First-principles data

adsorbate-free diamond(001)-2×1, neutral S atom on C's site, 1.01 nm² cell; r2SCAN+rVV10 (remark: a carrier lies partly on the slab's underside; a structure isn't fully relaxed; its electronic state is in doubt; the reference's carrier lies at the surface, so it depends on that one's depth); Bader charge of S in the second atomic layer 0.54 e